DFT results

Formula & Method & Remark & Migration barrier of the Mn interstitial or interstitialcy (along [1-30]) [eV] \\
\hline
Mn diffusion along the Σ5 (310)[001] symmetric tilt grain boundary in fcc Ir & RPBE & the same calculation in r2SCAN missed its lab check & 1.18 \\